DFT (PBEsol) run on barium zirconium niobium oxide (Ba2ZrNbO6) (Fm-3m), P = 6 GPa finished: near-Fermi-level density of states (DOS, window half-width ≈ 0.2 eV) = 0.196 states/eV per atom
PBEsol+SOC run on RbIrTe2 (P-3m1) (remark: doubtful) finished: hole effective mass (harmonic mean over directions) = 0.470 m₀